First-principles data

Task: estimate the LC-ωPBE result for a dangling bond on a Si atom back-bonded to three Si, near the interface between SiO2 and Si-strained Si0.75Ge0.25(001) (0.8 Å into the Si0.75Ge0.25 from interface 2, total charge 0, reaction: Si• + NH3 → Si-NH2 + H) (remark: one path at one site in one model; the bonds that change differ from those named; the released atom ends up bonded, not free; the products have a lower arrangement; not checked against measurements).
Answer: energy of the final state with respect to the neutral dangling bond plus free NH3 0.68 eV

Task: estimate the LC-ωPBE result for a Si dangling bond (backed by three Si, a centre of the Pb family) near the interface of interface between SiO2 and Si(110) (0.9 Å into the Si from interface 1, total charge 0, reaction: Si• + NH3 → Si-NH2 + H) (remark: one path at one site in one model; the released atom ends up bonded, not free; an end point may not be fully relaxed; not checked against measurements).
Answer: energy of the final state with respect to the neutral dangling bond plus free NH3 0.54 eV

Task: estimate the HSE06 hybrid DFT result for a near-interface Si dangling bond with three C neighbours in SiO2 on the polar 4H-SiC surfaces (0.8 Å into the 4H-SiC from interface 1, the Si face, (0001), of 4H-SiC against SiO2, total charge 0, reaction: Si• + NH3 → Si-NH2 + H) (remark: one path at one site in one model; an end point may not be fully relaxed; not checked against measurements).
Answer: energy of the final state with respect to the neutral dangling bond plus free NH3 2.21 eV